PET-MAD-S 1.6 (machine-learned potential) run on CaLaIr [P3m1, no. 156], lattice fixed to that of SrLaIr (remark: without LO-TO splitting) finished: highest optical phonon frequency at Γ = 178 cm-1
PET-OMAD-S (machine-learned potential) run on Rh2PdAl3 [P4/mmm, no. 123] (remark: without LO-TO splitting) finished: highest optical phonon frequency at Γ = 354 cm-1